crystal	theory	remark	work of separation [J/m²]
PtSe₂(0001) on Ba₂PbO₄(101)	r2SCAN+rVV10	this method failed a lab check: work of separation	0.423